Calculated properties

With DFT (r2SCAN), we obtain for La3Au2In9 (Immm) a plasma frequency of 3.45 eV, a rms Fermi velocity of 5.96 ×10⁵ m/s, a resistivity times mean free path of 26.5 ×10⁻¹⁶ Ω m², a lowest plasma frequency of 2.83 eV, a highest plasma frequency of 3.78 eV and a resistivity times mean free path along best axis of 23.3 ×10⁻¹⁶ Ω m². With DFT (r2SCAN), we obtain for YCoSi3 (yttrium cobalt silicide) (I4mm) an absorption of a small sphere in water (400 to 700 nm) of 12 μm²/μm³ and an absorption of a small sphere in water (700 to 1350 nm) of 3.9 μm²/μm³. With hybrid DFT (HSE06), we obtain for AgF10PXe2 (I4/mcm) a calculated band gap of 2.70 eV. Calculations on TlCeCuS3 (thallium cerium copper sulfide) (Cmcm) with DFT (r2SCAN) yield a nearest neighbours (Cu–S) of 2.29 Å, a nearest neighbours (Ce–S) of 2.73 Å and a nearest neighbours (Tl–S) of 3.27 Å. With r²SCAN+U shifted to the HSE06 gap, we obtain for Rb3NiF7 (rubidium nickel fluoride) (P4/mbm) an onset of direct absorption at 1 per μm of 2.91 eV, a calculated onset above band gap of 0.05 eV, an onset of direct absorption at 10 per μm of 4.76 eV, a direct absorption at 589 nm of 0.00 per μm and an efficiency of an ideal solar cell 0.5 μm thick by direct absorption of 2.8 %. Calculations on CaCrMnP2 (calcium chromium manganese phosphide) (I-4m2) with DFT (r2SCAN) yield a volume of 17.6 Å³/atom. Calculations on NaCm(SeO4)2 (P-1) with hybrid DFT (HSE06) yield a calculated least direct gap of 5.57 eV and a calculated band gap with spin-orbit coupling of 4.86 eV. Calculations on V4Mn3Ru intermetallic (Pmmm) with DFT (r2SCAN) yield an elastic constant (C11) of 252 GPa, an elastic constant (C12) of 55.4 GPa, an elastic constant (C13) of 51.6 GPa, an elastic constant (C22) of 227 GPa, an elastic constant (C23) of 45.6 GPa and an elastic constant (C33) of 225 GPa.